Calculations on PtZn3 (P63/mmc) with PET-MAD-S 1.6 (machine-learned potential) yield a formation enthalpy of -0.4 eV per atom.

Calculations on TiZnAl (Immm) with hybrid DFT (HSE06) yield a theoretical E_gap of 0.0 eV.

With PET-MAD-S 1.6 (machine-learned potential), we obtain for ordered CaHg0.5Zn0.5Se2 (R3m) a bulk modulus B of 40 GPa.

Calculations on trigonal Li2ZrF6 with hybrid DFT (HSE06) yield a theoretical E_gap of 9.1 eV.

Calculations on ordered TiSi0.5Ge0.5 (Pm) with hybrid DFT (HSE06) yield an average volume per atom of 15 Å³/atom.

Calculations on ordered In0.5Ga0.5As0.25P0.75 (P3m1) with CAM-B3LYP yield a theoretical E_gap of 3.3 eV.

Calculations on Pb2TiSiO6 (P4/mmm) with MACE-MPA-0 (machine-learned potential) yield an average volume per atom of 12 Å³/atom.

With DFT (PBEsol), we obtain for RbLiO2 (P63/mmc) (remark: without LO-TO splitting) a highest phonon wavenumber at q = 0 (without LO–TO splitting) of 884 cm^-1.